Calculated properties

DFT (r2SCAN) gives tetragonal PdCuIn4 in #123 a calculated density of 8.184 g/cm³, a mean NN distance of 2.734 angstrom, a lattice parameter a of 4.486 angstrom, a unit-cell edge length c of 6.343 angstrom and an average nearest-neighbor distance at the 8-coordinate Cu site of 2.728 angstrom.
DFT (r2SCAN) predicts that orthorhombic Ti3AlB4 in #47 has a calculated density of 4.328 g/cm³, a mean NN distance of 2.047 angstrom, a lattice parameter a of 3.031 angstrom, a lattice parameter b of 3.289 angstrom, a unit-cell edge length c of 8.227 angstrom and an average nearest-neighbor distance at the 2-coordinate Al site of 2.344 angstrom.
DFT (r2SCAN) predicts that trigonal TaPd2P2 in #164 has a calculated density of 9.638 g/cm³, a mean NN distance of 2.399 angstrom, a lattice parameter a of 3.885 angstrom, a unit-cell edge length c of 6.006 angstrom and an average nearest-neighbor distance at the 6-coordinate Ta site of 2.643 angstrom.
hybrid DFT (HSE06) predicts that trigonal Sr3OTe2 in #164 has a calculated density of 4.982 g/cm³, a mean NN distance of 3.041 angstrom, a lattice parameter a of 4.323 angstrom, a unit-cell edge length c of 10.99 angstrom and an average nearest-neighbor distance at the 6-coordinate Te site of 3.246 angstrom.